Computed values

According to r2SCAN, Ni on GaN (10-10) has an interfacial energy of 2.19 J/m2. According to r2SCAN, Al3Ru on amorphous SiO2 (remark: a learned potential made the glass) has an effective work function of 3.881 eV, a workfunction of the detached gate metal of 4.124 eV and a rigid work of separation of 0.717 J/m2.